Ti4W3IrSi8 (Pm)
functional: GGA-PBEsol
shortest Ir–neighbor distance in the first coordination shell: 2.476 Å
distance from iridium to the furthest atom in its first coordination sphere: 2.595 Å

TiPtIr2Si4 (Pm, no. 6)
functional: GGA-PBEsol
shortest Ir–neighbor distance in the first coordination shell: 2.362 Å
distance from iridium to the furthest atom in its first coordination sphere: 3.042 Å